Computed values

rutile GeO₂(100) slab, slab thickness = 4.5 Å
functional: PBE
surface energy σ: 0.78 J/m^2

beta-BeO, Ga_Be, 1 out of 16
functional: SCAN
total spin moment per cell: 1 μB
largest on-site spin moment: 0.357 μB